## InGa₄As₃NSb (Cm)
SCAN+rVV10 results
remark: doubtful: it includes the strain energy of another functional's geometry
InGa₄As₄Sb–InGa₄N₄Sb mixing energy (Cm endmembers as reference): 38.99 meV atom⁻¹